O interstitial adjacent to the Ga-terminated GaAs(001)/Al$_{2}$O$_{3}$ interface, 2.4 Å into the GaAs from interface 2, the lower cation-terminated (001) face of GaAs against Al2O3, bonded to 1 As + 1 Ga at charge 0, bonded to 4 Ga at charge -2; DFT-r2SCAN (remark: one site in one model; a metastable level in HSE06; its depth differs with its charge; the same calculation in HSE06 missed its lab check); defect transition level (-1/-2) above E$_{V}$ of GaAs: 0.03 eV
O vacancy close to the GaAs(110)/HfO$_{2}$ interface, 4.2 Å deep in a-HfO$_{2}$ from interface 1 (top (110) surface of GaAs), 4-fold Hf-coordinated site; DFT-r2SCAN (remark: one site in one model; one charge is only metastable; the defect moves or rebonds away from this site; not converged with the cell's size; a lower structure may be missing; the same calculation in HSE06 missed its lab check); defect transition level (+2/+1) above E$_{V}$ of GaAs: 2.38 eV